Q: What does r²SCAN give for an added Co atom in a-Ga2O3 (charge state q = +2, lowest-energy site per supercell, averaged over supercells) (remark: this method missed its lab check; a learned potential made the glass)?
A: The NN distance around Co is 1.84 Å.

Task: estimate the r²SCAN result for an added Co atom in a-La2Hf2O7 (charge state q = +3, lowest-energy site per supercell, averaged over supercells) (remark: this method missed its lab check; a learned potential made the glass).
Answer: NN distance around Co 1.79 Å